* AlN, N-site vacancy (V_N), charge +2, spin 1/2, about C3v symmetry, nucleus: Al with 3 N at 1.83 to 1.84 Å, with the most spin, mean of 3 alike: hybrid DFT (HSE06) ²⁷Al quadrupolar coupling constant 24.3 MHz, nuclear quadrupole coupling asymmetry η 0.11, Voronoi atomic spin population ρ 0.201 electrons, s-orbital spin population in the atom's PAW sphere 0.006 electrons, p-orbital spin population in the atom's PAW sphere 0.026 electrons, d-projected spin magnetization within the atom's PAW sphere 0.007 electrons
* reaction of [Cr(H2O)6]³⁺ with H2PO4⁻ in water to give [Cr(H2PO4)(H2O)5]²⁺ and H2O, ligand, in any protonation state: phosphate: LC-ωPBE-D3(BJ)/SMD//B3LYP-D4 with no outer waters (remark: the same calculation in ωB97M-V/SMD missed its lab check; the method's mean absolute error on like measurements is 8.8 log units) log stability constant (log₁₀ K) at 25 °C 11.4
* dissociation of CuCl(C2H4) into Cu(C2H4) and Cl in the gas phase: r2SCAN-D4//ωB97X-D3(BJ) (remark: not checked against measurements) dissociation energy at 0 K 5.35 eV
* reaction Ru(dmbd)(CO)2* → Ru(dmbd)(CO)* + CO* on Ru(10-11), dmbd: 2,3-dimethylbutadiene: harmonic transition-state theory on r2SCAN+rVV10//rev-vdW-DF2 (remark: the same calculation in rev-vdW-DF2 missed its lab check on barriers) log10(k_1/s⁻¹), forward step, T = 200 °C 9.8, log10(k_1/s⁻¹), forward step, T = 300 °C 10.4, log10(k_1/s⁻¹), forward step, T = 400 °C 10.9, log₁₀(k_−1/s⁻¹), reverse step, per site with θ = 1 for each reacting adsorbate, T = 300 °C 4.9
* gas-phase dissociative ionization e⁻ + Al(iPr)Cl → AlCl⁺ + iPr + 2 e⁻: PBE0-D3(BJ)//ωB97X-D3(BJ) (remark: not checked against measurements) thermochemical onset at 0 K 10.25 eV
* gas-phase dissociative electron attachment e⁻ + TiMeF3 → TiMeF2 + F⁻: CCSD(T)//ωB97X-D3(BJ) (remark: not checked against measurements) thermochemical onset at 0 K 2.77 eV
* polar orthorhombic (Pca21) ZrO2 with Ge on 6.25% of the cation sites, Zr30Ge2O64 SQS (one configuration), (111) film, in-plane strain 0% biaxial, single domain, long axis labelled 1, polarization axis labelled 3 with its sense taken from the fluorite parent: DFT (LDA) (remark: not checked against measurements) piezoelectric tensor component e33 -2.06 C/m², piezoelectric tensor component e31 -1.73 C/m², piezoelectric tensor component e32 -2.06 C/m², piezoelectric tensor component e15 -0.27 C/m², piezoelectric tensor component e24 0.96 C/m²
* Al3Sc (Pm-3m), free-standing 0.61 nm thick (100) film, 3 atomic layers, both faces Al-terminated, with 6 Cl atoms/nm² adsorbed in an ordered layer on the top face, 300 K, current along [010], by projection on atomic spheres: DFT (r2SCAN) fraction of the ballistic conductance carried by the adsorbed Cl atoms 6.4 %, G_layer/G_total (ballistic, layer 1 from the top, Al) 17.7 %, ballistic conductance projected onto layer 2 from the top (Al + Sc), normalized to the total 48.3 %, G_layer/G_total (ballistic, layer 3 from the top, Al) 27.7 %
* hydrogen-passivated (2×1) reconstruction of the germanium (001) surface, outside the reaction site, reaction Si2H6(g) → Si2H5* + H* (dissociative adsorption; Si2H5 goes to the Ge atom and H to the Sn atom) at the two atoms of one dimer (bare Ge and bare Sn), 2.56 nm² surface cell: HSE06-D3(BJ)//r2SCAN+rVV10 (remark: not checked against measurements) reactant adsorption energy (negative if bound) -0.62 eV, reaction energy with the separated reactants as the zero of energy, to the product -1.53 eV
* reaction C2H5* → C2H4* + H* on Al-terminated θ-CuAl2(001) precovered with 4.1 C2H5 per nm², surface cell area 1.46 nm²: rev-vdW-DF2 (remark: the surface itself rearranges) r(C···H) of the scissile bond in the transition structure 2.00 Å, imaginary frequency of the transition state (magnitude, rigid slab) 172 cm^-1, Q_ads^TS (Bader, net) -0.77 e, ZPE correction to E_a,fwd -0.15 eV
* wurtzite-type AlN with scandium substituted on 41.7% of the cation sites, (0001) film, ε_xx = ε_yy = +1%, single SQS cell (Al28Sc20N48), single ferroelectric domain: DFT (LDA) (remark: not checked against measurements) piezoelectric tensor component e31 -0.99 C/m², piezoelectric tensor component e15 -0.14 C/m², effective thin-film piezoelectric coefficient e31,f -6.38 C/m²
* Cu2O bulk (Pn-3m), etch reaction 1/2 Cu2O(s) + CH3COOH(g) → Cu(CH3COO)(g) + 0.5 H2O(g): RPBE//r2SCAN+rVV10 (remark: only r2SCAN+rVV10 has a lab check's verdict) overall energy of reaction per atom etched 1.74 eV